Calculated properties

r²SCAN run on Ag1 Ca8 In2 [C2/m] finished: spectral reflectance R(λ) at 450 nm = 55 %, spectral reflectance R(λ) at 550 nm = 55 %, spectral reflectance R(λ) at 633 nm = 59 %, spectral reflectance R(λ) at 650 nm = 61 %
r²SCAN run on Ge3 Ni12 Ta1 [P4/mmm] finished: spectral reflectance R(λ) at 450 nm = 54 %, spectral reflectance R(λ) at 550 nm = 59 %, spectral reflectance R(λ) at 633 nm = 68 %, spectral reflectance R(λ) at 650 nm = 68 %